When the recoil ejection of Cl from the surface of non-crystalline InGaZnO4 with OH, rearranged, then with added HCl at an areal density of 3.4 nm⁻² (kick along the outward normal to the Cl atom, which has 1 Cl-Zn bond to the surface and is outermost, 1.16 nm² cell at 0 K, one trajectory after a recoil of 5.656 eV) is calculated with r²SCAN molecular dynamics (remark: the fragment may still share charge with the slab where its flight was stopped; a learned potential made the glass), the force pulling the Cl back (at 10.3 fs) is 1.48 eV/Å, the force pulling the Cl back (at 19.3 fs) is 1.79 eV/Å, the force pulling the Cl back (at 29.8 fs) is 1.71 eV/Å, the force pulling the Cl back (at 41.8 fs) is 1.48 eV/Å, the force pulling the Cl back (at 56.8 fs) is 1.14 eV/Å and the force pulling the Cl back (at 71.8 fs) is 0.85 eV/Å.
We ran r²SCAN molecular dynamics on the recoil ejection of Cl from the surface of initially bare cubic TaN(100), then modified (N replaced by 3 Cl: 1.3 per nm²) (kick along the outward normal to the Cl atom, which has 1 Cl-Ta bond to the surface and is outermost, 0.77 nm² cell at 0 K, one trajectory after a recoil of 4.697 eV) (remark: the fragment may still share charge with the slab where its flight was stopped) and found that its force pulling the Cl back (at 10.39 fs) is 2.30 eV/Å, its force pulling the Cl back (at 23.03 fs) is 1.96 eV/Å, its force pulling the Cl back (at 38.27 fs) is 1.26 eV/Å, its force pulling the Cl back (at 55.11 fs) is 0.70 eV/Å and its force pulling the Cl back (at 71.95 fs) is 0.43 eV/Å.